NaLi2F3 (#10), under biaxial strain of +1% in the (010) plane | DFT-PBEsol | cell length a: 5.270 Å | lattice parameter b: 2.981 Å | c: 7.453 Å | mass density: 2.663 g/cm3 | average nearest-neighbor distance: 2.098 Å | smallest first-neighbour distance of sodium: 2.170 Å
CdZnV2S7 (#5) | DFT-PBEsol | cell length a: 7.046 Å | lattice parameter b: 11.64 Å | c: 6.146 Å | mass density: 3.381 g/cm3 | average nearest-neighbor distance: 2.184 Å | conventional unit cell angle β: 100.8 °
SnGe3O8 (#71), uniaxial strain ∥ [010]: -1.2% | DFT-PBEsol | cell length a: 5.978 Å | lattice parameter b: 6.268 Å | c: 6.433 Å | mass density: 6.401 g/cm3 | average nearest-neighbor distance: 1.904 Å | smallest first-neighbour distance of oxygen: 1.874 Å
SbBN2 (P-3m1), +4.5% uniaxial strain along [0001] | rev-vdW-DF2 | cell length a: 2.860 Å | c: 16.56 Å | mass density: 4.546 g/cm3 | average nearest-neighbor distance: 1.843 Å | smallest first-neighbour distance of boron: 1.651 Å | longest B bond length in the first coordination shell: 1.651 Å
zinc silicon nitride (#156) | DFT-PBE | cell length a: 3.076 Å | c: 5.266 Å | mass density: 4.675 g/cm3 | average nearest-neighbor distance: 1.795 Å | smallest first-neighbour distance of zinc: 1.956 Å | longest Zn bond length in the first coordination shell: 2.118 Å
HfTiO4 (I-4m2) | DFT (LDA) | cell length a: 3.850 Å | c: 9.954 Å | mass density: 6.535 g/cm3 | average nearest-neighbor distance: 1.963 Å | smallest first-neighbour distance of oxygen: 1.953 Å | longest O bond length in the first coordination shell: 2.122 Å [experiment: HfTiO4 (Pbcn): density 7.21 g/cm³]
zirconium disilicide (#70), under biaxial strain of -1.5% in the (001) plane | DFT-PBEsol | cell length a: 4.987 Å | lattice parameter b: 8.459 Å | c: 8.986 Å | mass density: 5.165 g/cm3 | average nearest-neighbor distance: 2.645 Å | smallest first-neighbour distance of zirconium: 2.690 Å [experiment: unstrained ZrSi2 (orthorhombic, Cmcm): density 4880 kg/m³]
Pt3NiGeSi3 (#6) | DFT-PBEsol | cell length a: 5.455 Å | lattice parameter b: 3.574 Å | c: 5.951 Å | mass density: 11.46 g/cm3 | average nearest-neighbor distance: 2.378 Å | conventional unit cell angle β: 90.14 °